Cu2GeMnS4 (I-42m); r2SCAN and HSE06; maximum longitudinal piezoelectric stress coefficient: 0.15 C/m2; maximum d33 over all directions: 1.8 pC/N; maximum piezoelectric strain constant in shear: 3.3 pC/N; magnitude of the piezoelectric charge constant under hydrostatic pressure: 0.0 pC/N; maximum longitudinal piezoelectric voltage coefficient g33*: 22.8 mV m/N; maximum piezoelectric coupling k² for the thickness mode: 0.2 %
ordered Cd0.5Zn0.5S (Cm); r2SCAN meta-GGA; maximum longitudinal piezoelectric stress coefficient: 0.30 C/m2; maximum d33 over all directions: 4.1 pC/N; maximum piezoelectric strain constant in shear: 7.5 pC/N; magnitude of the piezoelectric charge constant under hydrostatic pressure: 0.3 pC/N; maximum longitudinal piezoelectric voltage coefficient g33*: 51.1 mV m/N; maximum piezoelectric coupling k² for the thickness mode: 0.9 %
Cl3O7Pr3Si2 (P2_1); r2SCAN meta-GGA; maximum longitudinal piezoelectric stress coefficient: 0.72 C/m2; maximum d33 over all directions: 5.5 pC/N; maximum piezoelectric strain constant in shear: 9.1 pC/N; magnitude of the piezoelectric charge constant under hydrostatic pressure: 4.1 pC/N; maximum longitudinal piezoelectric voltage coefficient g33*: 46.3 mV m/N; maximum piezoelectric coupling k² for the thickness mode: 2.8 %
Zn2InTaN4 (Pmn21); r2SCAN meta-GGA; maximum longitudinal piezoelectric stress coefficient: 0.84 C/m2; maximum d33 over all directions: 5.6 pC/N; maximum piezoelectric strain constant in shear: 7.6 pC/N; magnitude of the piezoelectric charge constant under hydrostatic pressure: 0.5 pC/N; maximum longitudinal piezoelectric voltage coefficient g33*: 46.1 mV m/N; maximum piezoelectric coupling k² for the thickness mode: 2.4 %